Calculated properties

Q: What does HSE06 give for a substitutional gallium impurity at the indium site (Ga_In) in bixbyite In2O3 (space group Ia-3) (charge +1, spin 1/2, on the In site with 6 O at a mean 2.18 Å, about C1 symmetry, nucleus: O with 1 Ga at 2.13 Å and 2 In at 2.23 to 2.34 Å, with the most spin)?
A: The integrated p spin density inside the atomic PAW sphere is 0.616 electrons.